DFT results

ZnO [P63mc], interstitial Na at the perfect basal screw dislocation, Burgers vector 1/3⟨11-20⟩, line along ⟨11-20⟩, core structure: shuffle set, in the middle of a six-membered ring, one defect per 12.9 Å of line
functional: DFT (r2SCAN)
nearest-neighbour distance of Na in the bulk, charge state +1: 2.15 angstrom
net charge on the sodium atom from Löwdin population analysis, for the bulk defect with total charge +1: 0.68 e

Si [Fd-3m], interstitial Na at the perfect screw dislocation, Burgers vector 1/2⟨110⟩, line along ⟨110⟩, core structure: glide set, reconstructed with a double period, one defect per 15.4 Å of line
functional: DFT (r2SCAN)
nearest-neighbour distance of Na in the bulk, charge state +1: 2.51 angstrom
net charge on the sodium atom from Löwdin population analysis, for the bulk defect with total charge +1: 0.76 e